DFT results

CrSnF6 (space group R-3, No. 148), lattice fixed to that of CuSnF6
functional: DFT (PBEsol)
density of electronic states g(E) within roughly 0.2 eV on either side of the Fermi level: 0.433 states/eV per atom
DOS spin polarization near EF: 7.00 %

Sn4ZrSe10 (space group P-3m1, No. 164), lattice fixed to that of Sn4GeSe10
functional: PBE+D3(BJ)
theoretical Eg: 0.20 eV

ZnSnO3 (space group Cm, No. 8)
functional: MACE-MPA-0 (machine-learned potential)
atomic volume: 13.1 A^3/atom

KMnCO3F (space group P-6m2, No. 187)
functional: DFT (r2SCAN)
remark: not the ground state
max. atomic spin moment ms: 4.626 Bohr magnetons

AuCuGa2O4 (space group P-6m2)
functional: DFT (PBEsol)
remark: doubtful: the gap is so narrow that the bands may be inverted
average electron effective mass: 0.43 m₀

FeSb2 (space group I4/mcm), +1% uniaxial strain along [001]
functional: DFT (PBEsol)
density of electronic states g(E) within roughly 0.2 eV on either side of the Fermi level: 0.843 states/eV per atom
max. atomic spin moment ms: 1.487 Bohr magnetons
energy relative to the unstrained structure: 0.933 meV per atom
stress along the uniaxial loading direction (positive for tension): 1.532 GPa

Ba2ZrTiO6 (space group Fm-3m), -1% biaxial strain in the (001) plane
functional: PET-OMat-S (machine-learned potential)
remark: without LO-TO splitting
ω_max(Γ): 761 1/cm

PbSrHfSnO6 (space group Pmmm, No. 47), P = 3 GPa
functional: DFT (PBE)
remark: without LO-TO splitting
ω_max(Γ): 800 1/cm

L12 Ni3Fe
functional: DFT (PBEsol)
density of electronic states g(E) within roughly 0.2 eV on either side of the Fermi level: 0.746 states/eV per atom
DOS spin polarization near EF: -59.04 %
max. atomic spin moment ms: 2.862 Bohr magnetons
observed: ordered moment 2.97 μB (Cu3Au type, for Fe, ordered, neutron diffraction)

NiFe (space group Pmm2, No. 25)
functional: DFT (PBE)
remark: doubtful: it includes the strain energy of another functional's geometry
formation enthalpy: -0.02 eV/atom

ZrGeO4 (space group Cmmm, No. 65)
functional: LDA (VWN)
average electron effective mass: 0.37 m₀

HfPdAl (space group F-43m, No. 216)
functional: DFT (r2SCAN)
density of electronic states g(E) within roughly 0.2 eV on either side of the Fermi level: 1.685 states/eV per atom
mean Fermi velocity ⟨vF⟩: 1.640 10⁵ m/s